| Compound | Symmetry | System | Method | Density of states within about 0.2 eV of the Fermi level [states/eV per atom] |
|---|---|---|---|---|
| Pd2Tl3 | P-3m1 | -0.8% biaxial strain in the (10-10) plane | r2SCAN+SOC | 0.283 |